crystal	symmetry	case	method	remark	result
In4PN3	P-43m	-	r²SCAN	-	highest Γ-point phonon frequency of the simulation cell 499.5 1/cm; mixing enthalpy with respect to F-43m InP and F-43m InN 131.2 meV atom⁻¹
Cu2In3	P-3m1	-	r²SCAN	-	mean density of states in a window of roughly ±0.2 eV centred on EF 0.364 states/eV per atom
Ti2CO	I4_1/amd	-	r²SCAN	-	cell parameter a 4.274 Å; cell parameter along the c axis 8.726 Å; calculated density 5.156 g/cm³; average nearest-neighbor distance ⟨dNN⟩ 2.078 Å
CaInGaTe4	I-4	-	GGA-PBEsol	-	Debye temperature ΘD from the average sound velocity 146.3 K
MnFe2In3	P4/mmm	-	GGA-PBEsol	-	magnetization M 1.3 μB per atom
WSTe	F-43m	-	LDA	-	mean density of states in a window of roughly ±0.4 eV centred on EF 0.662 states/eV per atom
Cs2RuO2Cl4	I4/mmm	-	LDA	without LO-TO splitting	top zone-centre optical mode 911 1/cm
MgZnPbSnSe4	P2/m	-	r²SCAN	-	mean atomic volume 24 Å^3/atom
ZB GaAs	-	+3.6% uniaxial strain along [111], other dimensions held	GFN1-xTB (tight binding)	-	strain energy Es 9.661 meV atom⁻¹; uniaxial stress (+ tensile, − compressive) 3.442 GPa
Si3C	R3m	at 10 GPa	vdW-DF2	-	mean density of states in a window of roughly ±0.2 eV centred on EF 0.130 states/eV per atom
WMo2S5Se	P3m1	-	GFN1-xTB (tight binding)	doubtful: it relaxed to a cell whose proportions differ from the given one's by over 8%	K0 56 GPa
CaHfSb2	R3m	-	r²SCAN	-	wavenumber of the lowest-lying optical phonon at the Brillouin zone centre (negative if imaginary) 101.3 1/cm
Mg3SSe2	P3m1	-	GGA-PBEsol	-	electron effective mass m* 0.21 m_e
Mo2PtAu	Cmmm	-	MACE-MPA-0 (machine-learned potential)	-	shear modulus (VRH average) 100.7 GPa; modulus of elasticity (Hill average) 268.9 GPa; Poisson's ratio (Voigt–Reuss–Hill average) 0.335; speed of sound (longitudinal, polycrystalline) 5.165 km/s; S-wave velocity of the polycrystalline material 2.575 km/s; Debye temperature ΘD from the average sound velocity 341.7 K
AlSnSe2	I4/mcm	-	revTPSS	-	mean density of states in a window of roughly ±0.4 eV centred on EF 0.296 states/eV per atom
Mg3ZnAl3Ge2	P-62m	-	LDA	-	mean density of states in a window of roughly ±0.2 eV centred on EF 0.269 states/eV per atom
KRhO2	P-3m1	-	GGA-PBEsol	-	Debye temperature ΘD from the average sound velocity 451.3 K
SrNi2Al9	P6/mmm	-	HSE	-	calculated band gap Eg 0.0 eV
AgHg2InSe2S2	Fmm2	-	r²SCAN	-	mean atomic volume 27 Å^3/atom
Mg2Zn2S3Se	P3m1	-	r²SCAN	-	mean atomic volume 22 Å^3/atom
Sn3Si4Ge7	R3m	-	PET-MAD-S 1.6 (machine-learned potential)	-	formation enthalpy 0.1 eV atom⁻¹
CaInAuAl	Cmc2_1	-	GGA-PBEsol	-	resistivity ρ at 300 K 16 μΩ cm
MgTl2SiSe4	I-42m	-	r²SCAN	-	mean atomic volume 27 Å^3/atom
Ca6GeO8	Fm-3m	on the lattice of Sr6GeO8	DD-r2SCANH	-	calculated lowest direct bandgap 4.687 eV
Cd2Hg2ZnSe5	R3m	+2.4% biaxial strain in the (10-10) plane	PET-OMat-S (machine-learned potential)	-	mean atomic volume 30 Å^3/atom
HfSb2	I4/mcm	-	r²SCAN	doubtful	phonon-limited in-plane resistivity ρab at 300 K 68.93 μΩ cm; phonon-limited electrical resistivity ρc at 300 K 67.28 μΩ cm; e-ph coupling constant 0.151; electronic MFP λe (T = 300 K) 15.08 nm
3R beta-CuCNS	R3m	+2% uniaxial strain along [11-20]	r²SCAN	-	average transverse strain -0.599 %
A15 Nb3Au	-	-1.5% biaxial strain in the (111) plane	r2SCAN+SOC	-	mean density of states in a window of roughly ±0.2 eV centred on EF 1.336 states/eV per atom; strain energy Es 4.926 meV atom⁻¹; mean in-plane normal stress in the tension-positive convention -3.231 GPa
Na3Bi2SbTe6	C2/m	-	r²SCAN	-	electron effective mass m* 0.16 m_e
Cs2Na3LiF6	C2	-	r2SCAN+D3(BJ)-ATM	-	static εr 8
CsRb3Cu2O4	Amm2	-	GGA-PBEsol	-	mean density of states in a window of roughly ±0.2 eV centred on EF 0.769 states/eV per atom; spin polarization near the Fermi level -99.53 %; largest single-site spin moment (m_max) 0.376 μB
Fe3Al2Sn	P-3m1	-	HSE	-	calculated band gap Eg 0.0 eV